First-principles data

Calculations on the ligand-exchange pathway from HfH3(CH3O) + AlH3 to HfH4 + AlH2(CH3O) in the gas phase with ωB97X-D3(BJ) yield a d(Hf-O) for the reacting bond of reactant 1 of 1.88 Å, a Mayer bond order of the reacting Hf-O bond in the first reactant of 1.14, a net charge on the Hf atom in reactant 1 by Hirshfeld partitioning of 0.73 e, a r(Al-H) for the reacting bond of reactant 2 of 1.59 Å, a Mayer bond order of the reacting Al-H bond in the second reactant of 0.95 and a Hirshfeld charge on Al in the second reactant of 0.49 e.
With ωB97X-D3(BJ), we obtain for the pre-reaction complex of the gas-phase protolysis Hf(CH3O)3(OH) + H2O → Hf(CH3O)2(OH)2 + CH3OH (spin singlet) a length of the Hf–O bond that is cleaved in the reaction of 1.99 Å, a Mayer bond order for the hafnium–oxygen bond that undergoes cleavage in the reaction of 0.88, a length of the H–O bond that is cleaved in the reaction of 0.97 Å, a Mayer bond order for the hydrogen–oxygen bond that undergoes cleavage in the reaction of 0.94, a separation of the hafnium and oxygen atoms between which the reaction forms a bond of 2.41 Å and a Mayer bond order of the Hf–O bond formed in the reaction of 0.32.